Computed values

ScInAl2N4 (P2/m), neutral In-on-Al antisite (site 1 of 2), 32-atom cell by PBE0 → theoretical widest band gap in the vicinity of the Fermi level 3.675 eV, theoretical E_LUMO − E_HOMO 3.675 eV
Ca1 Cd1 F4 (R-3m, #166), neutral interstitial Cd (Cd_i), calculated in a cell of 24 atoms by DFT-LDA → theoretical widest band gap in the vicinity of the Fermi level 2.748 eV, theoretical E_LUMO − E_HOMO 2.748 eV
Ge1 Si3 (P3m1, #156), Si-site As (As_Si) (site 8 of 9), on 1 of 36 sublattice sites by HSEsol → theoretical widest band gap in the vicinity of the Fermi level 0.433 eV, theoretical E_LUMO − E_HOMO 0.000 eV
orthorhombic BaBr2 (Pnma, #62) by r2SCAN meta-GGA → theoretical widest band gap in the vicinity of the Fermi level 4.802 eV, theoretical E_LUMO − E_HOMO 4.802 eV
Al1 As3 In2 (P3m1, #156) by PBEsol+D3(BJ) → theoretical widest band gap in the vicinity of the Fermi level 0.352 eV, theoretical E_LUMO − E_HOMO 0.352 eV
InGa2Al3N6 (P1), Pb substituting for Ga (site 2 of 2), 1 in 4 by LAK → theoretical widest band gap in the vicinity of the Fermi level 1.467 eV, theoretical E_LUMO − E_HOMO 0.000 eV
Ca1 O4 Se1 (P6_222, #180), neutral interstitial O (O_i), calculated in a cell of 36 atoms by DFT (PBEsol) → theoretical widest band gap in the vicinity of the Fermi level 2.252 eV, theoretical E_LUMO − E_HOMO 2.252 eV
Al2 As5 Ga4 Sb1 (Pm, #6), Sb-site Te (Te_Sb), on 1 of 4 sublattice sites by DFT (PBEsol) → theoretical widest band gap in the vicinity of the Fermi level 0.267 eV, theoretical E_LUMO − E_HOMO 0.000 eV